Calculated properties

formula  system  method  remark  Eth (thermochemical, 0 K) [eV]
gas-phase dissociative electron attachment e⁻ + Al(EtCp)Me2 → AlMe2 + EtCp⁻  -  CCSD(T)//ωB97X-D3(BJ)  not checked against measurements  1.68
gas-phase dissociative electron attachment e⁻ + MnCp(OH) → MnCp⁻ + OH  -  CCSD(T)//ωB97X-D3(BJ)  not checked against measurements  3.57
gas-phase negative ion formation via e⁻ + PCl2(NiPr2) → PCl(NiPr2)⁻ + Cl  -  ωB97M-V//ωB97X-D3(BJ)  not checked against measurements  2.24
gas-phase dissociative ionization e⁻ + SbCl3(SMe2) → SbCl2(SMe2) + Cl⁺ + 2 e⁻  -  CCSD(T)//ωB97X-D3(BJ)  not checked against measurements  16.32
gas-phase dissociative ionization e⁻ + Nb(O)HEt2 → Nb(O)Et2 + H⁺ + 2 e⁻  -  ωB97M-V//ωB97X-D3(BJ)  not checked against measurements  16.47
gas-phase dissociative electron attachment e⁻ + SeMe(NEt2) → SeMe + NEt2⁻  -  CCSD(T)//ωB97X-D3(BJ)  not checked against measurements  1.33
gas-phase dissociative ionization e⁻ + Ru(CO)(tBu-dad) → Ru(tBu-dad) + CO⁺ + 2 e⁻  tBu-dad: 1,4-di-tert-butyl-1,4-diazabutadiene  PBE0-D3(BJ)//ωB97X-D3(BJ)  not checked against measurements; a ground state's spin is unsure  16.46
gas-phase PF3⁺ formation via e⁻ + Fe(CO)3(PF3) → Fe(CO)3 + PF3⁺ + 2e⁻  -  r2SCAN-D4//ωB97X-D3(BJ)  not checked against measurements; a ground state's spin is unsure  12.56